First-principles data

Calculations on the (P_S–O_S) defect complex in molybdenite (MoS2) (space group P6_3/mmc) (2H polytype, at the measured lattice, charge -1, C3v symmetry, atom: the defect's P, with 3 Mo and 1 O as neighbours) with r2SCAN yield a largest principal self-force constant with all other atoms frozen of 16.9 eV/Å², an on-site force constant along the intermediate principal axis (all other atoms fixed) of 10.1 eV/Å² and a minimum principal value of the onsite force-constant tensor Φ_ii (all other atoms clamped) of 9.84 eV/Å².

With r2SCAN, we obtain for an In atom (bonded to 6 O; 3.68 Å from the defect) at an O vacancy holding one H (charge -1; as H on metal; the missing O was bonded to 3 In; nearest metals In at 1.8 Å, In at 2.2 Å, In at 2.2 Å, In at 2.9 Å and In at 3.6 Å) in In-Ga-Zn oxide (amorphous, 10:1:1 metal atomic ratio) (remark: not checked against measurements; a learned potential made the glass; it may ionize in a larger cell; metals trap two of the electrons, and in HSE06 such forms are almost never as stable as charge +1; without the cell's charged background, about 0.2 eV higher per unit of positive charge; with the core hole its sign may differ) an initial-state In 1s core-level binding energy shift relative to the In average in the defect-free film of -0.35 eV and a ΔE_B(In 1s, initial state) with respect to the same site in the defect-free cell of -0.36 eV.

Calculations on EtOH adsorbed on fluorinated MgO(111), with 13.1 bridging F per nm² (molecular adsorption, coverage 1.09 nm⁻²) with ωB97M-V//r2SCAN+rVV10 (remark: not checked against measurements) yield an E_ad (negative values indicate attraction to the surface) of -0.26 eV.

Calculations on a Re_W center in 2H-WSe2 (net magnetization 1 μB (q = 0), 0 μB (q = -1)) with HSE06 (remark: such values missed their lab check) yield a ΔE_rel at q = 0, initial geometry q = -1 of 0.21 eV, a Huang–Rhys factor on the q = 0 potential energy surface, starting from the q = -1 structure of 15, a ħω_eff, charge state q = 0, along the 0/-1 configuration coordinate of 14 meV, a ΔE_rel at q = -1, initial geometry q = 0 of 0.18 eV, a Huang–Rhys factor on the q = -1 potential energy surface, starting from the q = 0 structure of 12 and a ħω_eff, charge state q = -1, along the 0/-1 configuration coordinate of 15 meV.

With LC-ωPBE-D3(BJ)/SMD//B3LYP-D4, we obtain for the aqueous cleavage of the Si-N bond of Si(NHSiH3)(OH)2-NHSiH3 (a cluster model of silicon nitride) by HF with HCl (3 further explicit waters, etchant at 1 mol/L, its parts already together, associative path) (remark: this method missed its lab check) a Gibbs energy change ΔG for forming the prereaction complex from the separated reactants at 25 °C of 1.1 kJ mol⁻¹, a ΔG‡(TS1) relative to separated reactants (Si–F formation + 3 H transfers, 25 °C) of 24.8 kJ mol⁻¹, a Gibbs free energy change for forming the intermediate adduct from the separated reactants at 25 °C of -18.5 kJ mol⁻¹, a free energy of the second transition state (Si–N bond breaking) relative to the isolated reactants at 25 °C of -2.2 kJ mol⁻¹ and a ΔG(separated reactants → product complex) at 25 °C of -64.5 kJ mol⁻¹.

Calculations on a Cl atom (bonded to In; one of 3 alike) of intact adsorbed InCl3 on (101)-oriented α-cristobalite SiO2 with surface concentrations of 2.4 × 10¹⁴ OSi(CH3)3/cm² and 2.4 × 10¹⁴ OH/cm² (coverage = 0.61/nm2) with HSE06 ΔSCF on r2SCAN+rVV10 geometries (remark: not checked against measurements; one of several forms of this termination) yield a Cl 2p3/2 core-electron binding energy shift (ΔCEBE) relative to Cl bound to In in an isolated InCl3 molecule of -1.93 eV.

With r2SCAN, we obtain for Sr-Ta co-doped Pbcn HfO2 (6.25 cat.% Sr, 12.5 cat.% Ta) (0 GPa, Hf26Ta4Sr2O64 quasirandom supercell, single configuration) (remark: not checked against measurements) an E − E_Pca2_1 of -14.1 meV per formula unit.

With binary-encounter-Bethe (BEB) theory on G0W0 levels//ωB97X-D3(BJ), we obtain for gaseous Ni(CNMe) (name: (methyl isocyanide)nickel) (remark: not checked against measurements) a total electron ionization cross section at 8 eV of 0.816 Å², a total electron ionization cross section at 10 eV of 1.69 Å², a total electron ionization cross section at 12 eV of 2.44 Å², a total electron ionization cross section at 15 eV of 3.78 Å², a total electron ionization cross section at 20 eV of 6.07 Å² and a total electron ionization cross section at 30 eV of 9.39 Å².